* ordered Zr0.5Ti0.5N [No. 123], (110) facet, slab thickness = 6.6 Å: LDA density of states within about 0.2 eV of the Fermi level 0.433 states/eV per atom
* IrNiGe2 [No. 31]: PBE density of states within about 0.2 eV of the Fermi level 0.198 states/eV per atom
* InB2N3 [No. 156], Ge atom occupying an In lattice site (site 2 of 2), 1/8 substitution: PBEsol substitution energy -1.99 eV
* rocksalt CsCl [No. 225], (001) facet, slab thickness = 10.3 Å: r²SCAN+D3(BJ) electron affinity 0.70 eV
* Zr3Cd, (111)-oriented film, ca. 8 Å thick: PBE theoretical band gap 0.00 eV
* NbPS [No. 71]: r2SCAN (remark: doubtful) density of states within about 0.4 eV of the Fermi level 0.479 states/eV per atom
* YB2C2 [No. 127], (101) facet, slab thickness = 8.8 Å: r2SCAN work function 3.43 eV
* MnP-type PdSi, (001) facet, slab thickness = 12.4 Å: rev-vdW-DF2 work function 4.62 eV
* LaYAl2O6 [No. 155], neutral La on the Y site, supercell size: 40 atoms: PBE theoretical widest gap near the Fermi level 4.469 eV, theoretical gap between filled and empty levels 4.469 eV
* C [No. 69], 2D form, 4L: SCAN theoretical band gap 0.00 eV; vs experiment: C (graphene, P6/mmm): band gap = 0.26 eV (film, epitaxial monolayer on SiC, substrate-induced gap)
* Ga2AlP3 [No. 156], (11-20) facet, slab thickness = 3.9 Å: PBE+D3 (remark: doubtful: it includes the strain energy of another functional's geometry) surface energy 0.85 J/m²
* AlCu [No. 59], (001) facet, slab thickness = 15.5 Å: PBE+D3(BJ) work function 4.19 eV